Computed values

crystal	system	theory	remark	oxygen 1s core-level binding energy minus its mean value in the film without defects [eV]
a-InGaZnO4	O atom (of a hydroxyl; neighbours Zn at 1.99 Å (which has 4 O), Zn at 2.04 Å (6 O), In at 2.15 Å (6 O); H at 1.007 Å; 1.01 Å from the defect) at interstitial H (charge +1; as a hydroxyl; nearest metals Zn at 2.3 Å, Zn at 2.3 Å, Zn at 2.6 Å, Zn at 2.6 Å and In at 2.8 Å)	r²SCAN ΔSCF	a learned potential made the glass; without the cell's charged background, about 0.2 eV higher per unit of positive charge	0.83